DFT results

Within DD-PBE0 on HSE06 geometries, Si_{i} in 4H-silicon carbide [P63mc] (4H, charge state -1, S = 1/2, approximately C1 symmetry) (remark: this charge is never the stable one) is found to have a net spin on all the C atoms of 0.34 electrons and a net spin on all the Si atoms of 0.66 electrons.